Calculated properties

GGA-PBEsol gives diffusion of the interstitial H in bulk Al3Sc (remark: the same calculation in r2SCAN missed its lab check) a migration energy barrier of 0.20 eV.
GGA-PBEsol predicts that the Si vacancy on the Si-terminated C40-TaSi2(10-12) surface (unreconstructed surface, lowest-energy termination) (remark: the same calculation in r2SCAN missed its lab check on pure metals' adatoms; uses lower magnetic states in which it wasn't relaxed; this ideal face wouldn't be stable in equilibrium) has a migration barrier along [010] of 0.41 eV and a Q_∥ (E_f + E_m) for diffusion parallel to [010], stoichiometric crystal at 300 °C of 1.26 eV.
RPBE predicts that interstitial Al in PtAl (P213) (remark: the same calculation in r2SCAN missed its lab check on diffusion in compounds; its lowest form is Al on Pt's site plus Pt interstitial) has an E_m of 0.53 eV, a diffusion activation energy Q, E_f + E_m, stoichiometric composition at 300 °C of 4.72 eV and a migration barrier E_m (reference: lowest metastable intermediate on the minimum-energy path) of 0.02 eV.
r²SCAN predicts that vanadium interstitial migration in c-Si (path: the lowest for long-range travel, charge +2) has an E_m of 1.59 eV.